Computed values

Zn<sub>3</sub>CdO<sub>4</sub> (Pm-3m, cubic); r2SCAN (remark: doubtful: the cell and its end members may not have kept one structure); excess enthalpy over a mechanical mixture of Fm-3m ZnO and Fm-3m CdO: 100.5 meV atom⁻¹